Calculated properties

When the reaction Al(iPr-amd)I* → Al(iPr-amd)* + I* on Al/Co-terminated CoAl(110) (iPr-amd: N,N'-diisopropylacetamidinate) is calculated with RPBE//rev-vdW-DF2 (remark: a bond is so stretched that an adsorbate may be little more than its pieces), the activation barrier from the adsorbed reactant is 0.49 eV.
When the reaction CH3I* → CH3* + I* on Mo(321) is calculated with r²SCAN+rVV10//rev-vdW-DF2 (remark: the same calculation in rev-vdW-DF2 missed its lab check), the activation barrier from the adsorbed reactant is 0.10 eV and the energy of the transition state relative to the gas-phase reactant is -1.36 eV.